## baddeleyite-type HfO2, Sr–Si complex (Sr_Hf–Si_Hf), charge -1, spin 1/2, about C1 symmetry, nucleus: Hf with 7 O at 2.05 to 2.23 Å, 2.16 Å from the atom with the most spin
PBEsol on HSE06 geometries results
remark: this charge is never the stable one; the isotropic part lacks core polarization
A_iso(¹⁷⁷Hf): -8.48 MHz
¹⁷⁷Hf dipolar HFC A_dip (A∥ = A_iso + 2A_dip): -0.40 MHz